tetragonal strontium tin nitride (SrSnN2) [P4/nmm, no. 129] by optB88-vdW -> heat of formation -0.38 eV/atom
B2 nickel monoaluminide by PBEsol (remark: doubtful: it includes the strain energy of another functional's geometry) -> heat of formation -0.68 eV/atom [experimental value: formation enthalpy -121 kJ/mol]
monoclinic hafnium zirconium tungsten carbide (Hf2ZrWC4) [C2/m, no. 12] by vdW-DF-C09 (remark: doubtful: it includes the strain energy of another functional's geometry) -> heat of formation -0.81 eV/atom
trigonal lead titanium nitride (PbTiN2) [P3m1, no. 156] by PBE (remark: doubtful: it includes the strain energy of another functional's geometry) -> heat of formation -0.44 eV/atom
orthorhombic ordered Sn0.5Si0.25Ge0.25O2 [Immm, no. 71] by MACE-MPA-0 (machine-learned potential) -> heat of formation -1.97 eV/atom
hexagonal intermetallic AgAl [P-6m2, no. 187] by PBEsol -> heat of formation -0.08 eV/atom
Mg6S5Se [P3m1] by WC -> heat of formation -1.40 eV/atom
trigonal hafnium tungsten carbide (HfWC) [P3m1, no. 156] by WC -> heat of formation -0.45 eV/atom
CaCo2PAs [I4mm] by LDA (remark: doubtful: it includes the strain energy of another functional's geometry) -> heat of formation -0.84 eV/atom
anti-ThCr2Si2-type Gd2BiO2 by PBEsol -> heat of formation -2.75 eV/atom
cubic ZrO2 [Fm-3m] by r2SCAN -> heat of formation -3.75 eV/atom [experimental value: ZrO2 (phase not stated): formation enthalpy -3.782 eV/atom (298 K)]
tetragonal aluminum tantalate [P-4m2, no. 115] by r2SCAN (remark: doubtful: it includes the strain energy of another functional's geometry) -> heat of formation -3.01 eV/atom
Ir2GeSi [Pmn21] by PET-OMat-S (machine-learned potential) -> heat of formation -0.49 eV/atom
ZnS [P63mc], started as P63mc (form 1) by PBEsol (remark: doubtful: the k-mesh, or the interpolation on it, may be too coarse) -> heat of formation -0.82 eV/atom [experimental value: ZnS (phase not stated): formation enthalpy -206 kJ/mol (298 K)]
tetragonal intermetallic TaW6 [I4/mmm, no. 139] by PBE -> heat of formation -0.06 eV/atom
δ-tungsten mononitride [P-6m2, no. 187] by SevenNet-0 (machine-learned potential) -> heat of formation -0.21 eV/atom [experimental value: formation enthalpy -24.5 kJ/mol (δ, WC-type, 298 K)]
orthorhombic Na6Cl5I [Cmmm, no. 65] by PBE (remark: doubtful: it includes the strain energy of another functional's geometry) -> heat of formation -1.82 eV/atom
tetragonal intermetallic NaPb3 [P4/mmm, no. 123] by MACE-MPA-0 (machine-learned potential) (remark: doubtful) -> heat of formation -0.12 eV/atom
orthorhombic AlB3P4 [Imm2, no. 44] by LDA (remark: doubtful: it includes the strain energy of another functional's geometry) -> heat of formation 0.26 eV/atom
tetragonal intermetallic Mn2CuAuIn8 [P422, no. 89] by revTPSS (remark: doubtful: it includes the strain energy of another functional's geometry) -> heat of formation -0.01 eV/atom
CdSnSSe [P4/mmm] by PBE -> heat of formation -0.44 eV/atom
tetragonal ordered Ge0.5Si0.5O2 [P-42_1m, no. 113] by PBEsol (remark: doubtful: it includes the strain energy of another functional's geometry) -> heat of formation -2.22 eV/atom
tetragonal NaYSi2O6 [P4/mmm, no. 123] by PBEsol -> heat of formation -2.88 eV/atom
monoclinic intermetallic Mg5Zn [P2/m, no. 10] by PET-OMat-S (machine-learned potential) -> heat of formation -0.01 eV/atom
orthorhombic ordered Ni2Ge0.75Si0.25 [Pmm2, no. 25] by MACE-MPA-0 (machine-learned potential) -> heat of formation -0.33 eV/atom
orthorhombic intermetallic Fe4Co3Ni [Pmm2, no. 25] by PBE (remark: doubtful: it includes the strain energy of another functional's geometry) -> heat of formation 0.07 eV/atom
monoclinic ordered Mg0.5Zn0.5CuO2 [Pm, no. 6] by MACE-MPA-0 (machine-learned potential) -> heat of formation -1.33 eV/atom
trigonal ordered In0.5Al0.5N [P3m1, no. 156] by PET-OMAD-S (machine-learned potential) -> heat of formation -0.65 eV/atom
rhombohedral copper chloride (Cu2Cl3) [R-3c, no. 167] by MACE-MPA-0 (machine-learned potential) -> heat of formation -0.56 eV/atom
KBiHf2O6 [P4/mmm] by PBEsol (remark: doubtful) -> heat of formation -2.63 eV/atom
tetragonal In2SbBi [P4mm, no. 99] by LDA -> heat of formation 0.00 eV/atom
monoclinic gallium aluminum antimonide (Ga2AlSb3) [Cc, no. 9] by RPBE (remark: doubtful: it includes the strain energy of another functional's geometry) -> heat of formation -0.18 eV/atom